With ωB97M-V//ωB97X-D3(BJ), we obtain for gaseous Ga(NCO)3 (name: tris(isocyanato)gallium) a Ga 4s AO contribution to the excess-electron MO (optimized anion) of 36 %, a Ga 4p AO contribution to the excess-electron MO (optimized anion) of 31 %, a N 2p AO contribution to the excess-electron MO (optimized anion) of 12 %, an O 2p AO contribution to the excess-electron MO (optimized anion) of 7 %, a C 2p AO contribution to the excess-electron MO (optimized anion) of 5 % and an added-electron orbital character not attributable to occupied free-atom shells (geometry-optimized anion) of 5 %.

Calculations on P21/c HfO2 with 6.25% of the cations replaced by Si (-2% biaxial strain relative to the polar phase's (001) plane, lowest-energy orientation for this phase, one Hf30Si2O64 SQS cell) with r2SCAN+rVV10 (remark: not checked against measurements) yield a calculated E_gap (counting any defect levels) of 4.31 eV.

Calculations on the reaction Ir(CH2CHCH2)(CO)3* + O* → Ir(CH2CHCH2)(CO)2* + CO2* on the Ir(111) surface with rev-vdW-DF2 (remark: this method puts whole depositions too far uphill; a bond is so stretched that an adsorbate may be little more than its pieces; a ligand is bound by another atom than usual) yield a reaction energy with each species adsorbed separately of 0.06 eV.

Calculations on SF4 on the hydroxylated (-111) facet of monoclinic-phase ZrO2 bearing 4.5 bridging OH nm⁻² (coverage 0.75 per nm², reacted: split into SF3 (on O and Zr) and F (on Zr), 1 S-F bond opened) with RPBE-D3//r2SCAN+rVV10 (remark: not checked against measurements; other products may be lower) yield a reaction energy for chemisorption from the gas, with reaction at the surface (negative = exothermic) of -0.87 eV.

Calculations on the H-transfer step from adsorbed CH3C(CH2)OH to the Cu(111) surface, CH3C(CH2)OH* → CH3C(CH)OH* + H* with harmonic transition-state theory on r2SCAN+rVV10//rev-vdW-DF2 (remark: the same calculation in rev-vdW-DF2 missed its lab check on barriers) yield a log10(k1/s⁻¹), forward step, T = 200 °C of 1.2, a log10(k1/s⁻¹), forward step, T = 300 °C of 3.2, a log10(k1/s⁻¹), forward step, T = 400 °C of 4.6, a 300 °C reverse rate constant per site at unit coverages, log10(k/s⁻¹) of 5.1 and a log10 of the fraction of gas-phase collisions with the surface that lead to reaction at 300 °C of -6.2.

With r2SCAN+rVV10//rev-vdW-DF2, we obtain for solid Ni(hfac)2(thf)2 (P42/mnm molecular crystal with 2 formula units in the primitive unit cell) (remark: the same calculation in rev-vdW-DF2 missed its lab check on differences between like compounds) an E_sub (no ZPE or thermal corrections) of 137.3 kJ mol⁻¹ and a sublimation enthalpy at 298 K, estimated as the static lattice energy magnitude minus 2RT of 132.3 kJ mol⁻¹.

Calculations on Ta-doped rutile TiO2 (4 Ta on Ti sites and 1 Ti vacancy per 12 formula units) (lowest in energy of the configurations sampled, zero-stress P1 structure, undistorted rutile axes a ≤ b, monodomain at 0 K with strain held fixed) with PBEsol (remark: the same calculation in r2SCAN+rVV10 missed its lab check; the rutile cell can't hold a distortion that may lower it; a very soft mode makes the permittivity uncertain along one axis; functionals disagree on whether it's polar; the cell is polar, so this may be a frozen ferroelectric's response; undoped rutile TiO2 comes out much too soft) yield a ⟨εs⟩ of 376, a total (electronic + ionic) dielectric constant along a of 204, a static permittivity in the b direction of 207 and a static εr along c of 720.

Calculations on the recoil ejection of SiH3 from the surface of Si(111), with one H on each top Si atom, then modified (added H: 6.9 per nm²) (kick along the outward normal to the group SiH3 as a whole, which has 1 Si-Si bond to the surface and whose Si lies 0.68 Å below the highest atom, 1.15 nm² cell at 0 K) with r2SCAN (remark: this method missed its lab check on differences between elements' cohesive energies) yield an energy required to fully detach neutral SiH3 without re-optimisation of either fragment of 2.87 eV.

With DD-PBE0, we obtain for amorphous gallium zinc oxide (1:1 Ga:Zn) with one O replaced by N (on a threefold-coordinated O site with Ga (1.83, 1.84 Å) and Zn (1.98 Å) neighbors in the pristine host) (remark: a learned potential made the glass; not checked against measurements, and a related check on crystals missed; a single hole may be bound too weakly; one site in one model) a (+1/0) level's depth below the conduction band minimum of 3.25 eV, a (0/−1) level's depth below the conduction band minimum of 1.89 eV, a (+1/0) level relative to the valence band maximum of 1.10 eV and a (0/−1) level relative to the valence band maximum of 2.46 eV.

With optB88-vdW//rev-vdW-DF2, we obtain for Al(CH3)3Br* → Al(CH3)2Br* + CH3* on W(110) (remark: the same calculation in rev-vdW-DF2 missed its lab check; a bond is so stretched that an adsorbate may be little more than its pieces; a reactant or product has no intact minimum) an activation energy from the adsorbed reactant of 0.04 eV.

With r2SCAN, we obtain for GaAs:Ge (F-43m, N_Ge = 3.4×10²⁰ cm⁻³, 1.56% of As sites) (non-SOC calculation, ordered array of neutral impurities, host at its undoped r2SCAN lattice constants) (remark: the same calculation in HSE06 missed its lab check) an optical bandgap increase with EF lowered rigidly in the undoped host bands to give the same hole count of 0.284 eV, a rigid-band optical mass of the undoped host at the same hole density of 0.396 m0 and a ħω_p (unscreened, undoped host in the RBA, equal hole density) of 1.09 eV.

Calculations on an O atom (bonded to 1 In and 3 Zn; 3.59 Å from the defect) at interstitial H (charge +1; as a hydroxyl; nearest metals Zn at 2.4 Å, In at 2.8 Å, Zn at 2.8 Å, Zn at 2.8 Å and In at 2.9 Å) in amorphous In-Zn mixed oxide with a molar In-to-Zn ratio of 1:5 with HSE06 on r2SCAN geometries (remark: such values missed their lab check; a learned potential made the glass; includes a lasting rearrangement of the glass) yield a ¹⁷O NMR quadrupolar coupling parameter C_Q of 1.56 MHz.